Task: estimate the r²SCAN+rVV10 result for the band of the bend of OH bonded to Si (mixed with the motion of the slab's own bonds; the higher in wavenumber of 2 such; one mode per cell) at the reacting site before the step O-H* + Si(nPr)Cl3 → O-Si(nPr)Cl2* + HCl on a-SiO2 (4.1 OH/nm²) (1.5 nm² per periodic cell) (remark: one small patch, and a learned potential made the glass; less sure, as it couples to atoms that were held).
Answer: share of the named motion in the band 66 %